First-principles data

According to HSE06, C at an interstitial site near the interface between (0001)-oriented 4H-SiC and its Al<sub>2</sub>O<sub>3</sub> overlayer (3.1 Å into the amorphous Al2O3 from interface 1, the Si face, (0001), of 4H-SiC against Al2O3, bonded to 1 Al + 2 O at charge +2, bonded to 4 Al at charge -4) (remark: one site in one model; includes a wider rearrangement of the stack; the defect moves or rebonds away from this site; its depth differs with its charge; this method missed its lab check) has an effective correlation energy U (negative for negative-U behavior), charge state -2 of -0.71 eV. According to HSE06, near-interface N_O in an a-Al<sub>2</sub>O<sub>3</sub>/a-InGa<sub>3</sub>Zn<sub>2</sub>O<sub>8</sub> stack (1.1 Å into the amorphous InGa3Zn2O8 from interface 1, at a site bonded to 2 Ga + 1 In) (remark: one site in one model; includes a wider rearrangement of the stack; not converged with the cell's size; this method missed its lab check) has an effective correlation energy U (negative for negative-U behavior), charge state +2 of 0.44 eV, an effective correlation energy U (negative for negative-U behavior), charge state +1 of -0.01 eV and an effective correlation energy U (negative for negative-U behavior), charge state 0 of -0.81 eV.